YMgTl [F-43m]; r2SCAN meta-GGA; formation energy -0.32 eV per atom
hexagonal lanthanum hydroxide; r²SCAN+D4; formation energy -2.12 eV per atom; vs lab value: formation enthalpy -1410 kJ/mol (298.15 K)
PdI3Cl [Cc]; r²SCAN+rVV10; formation energy -0.24 eV per atom
LiSn2Te3 [P-3m1]; r2SCAN meta-GGA; formation energy -0.46 eV per atom
BeThO3 [Pm-3m]; r2SCAN meta-GGA; formation energy -3.31 eV per atom
NaNiHF2 [P4/mmm]; r²SCAN+rVV10; formation energy -1.73 eV per atom
Zr3Ti3B2S4 [P-6m2]; r2SCAN meta-GGA; formation energy -1.44 eV per atom
Cs4RaNp3O12 [Amm2]; r²SCAN+rVV10; formation energy -2.87 eV per atom
barium titanate [C222_1]; r2SCAN meta-GGA; formation energy -3.40 eV per atom; vs lab value: BaTiO3 (tetragonal, P4mm): formation enthalpy -1641 kJ/mol, or -3.402 eV/atom
Y2Co11Ni6 [R-3m]; r2SCAN meta-GGA; formation energy -0.14 eV per atom
KRhO2 [R-3m]; DFT (PBE); formation energy -1.05 eV per atom
iron oxyhydroxide [P2_1/c]; r²SCAN+U; formation energy -1.46 eV per atom; vs lab value: FeO(OH) (goethite (α), Pnma): formation enthalpy -559.3 kJ/mol, or -1.449 eV/atom (298 K)
KTaSiS5 [P-1]; r²SCAN+rVV10; formation energy -1.13 eV per atom
SrPtSi3 [Cmmm]; r2SCAN meta-GGA; formation energy -0.58 eV per atom
NaCrF3 [Cc]; r2SCAN meta-GGA; formation energy -2.80 eV per atom
Na3Mg2PBr4 [R-3m]; r²SCAN+rVV10; formation energy -1.52 eV per atom